DFT results

Compound, Symmetry, Method, ρλ along the worst axis [×10⁻¹⁶ Ω m²]
CaLaY2S4, P2/m, DFT (r2SCAN), 18.1